| formula | theory | remark | result |
|---|---|---|---|
| glassy Se-Sb-Ag (43 at.% Sb and 7 at.% Ag, balance Se) | r2SCAN with HSE06's shift | a learned potential made the glass | refractive index at 1550 nm 3.793 |
| glassy Si26.1Al13.5O36.2N24.2 | r2SCAN+rVV10 | a learned potential made the glass | density 2.855 g/cm^3; Young modulus 155 GPa; mean cation coordination number 4.07; bond length (mean) 1.735 Å; energy of formation -2.18 eV atom⁻¹ |
| a-Si-Ta-Hf-Zr-O (cation ratio Si:Ta:Hf:Zr = 66:24:5:5) | r2SCAN | a learned potential made the glass | static relative permittivity εr 6.52 |
| glassy Si37.9Zr2O21.1N39.1 | r2SCAN+rVV10 | a learned potential made the glass | density 3.043 g/cm^3; Young modulus 193 GPa; mean cation coordination number 4.11; bond length (mean) 1.743 Å; energy of formation -1.67 eV atom⁻¹ |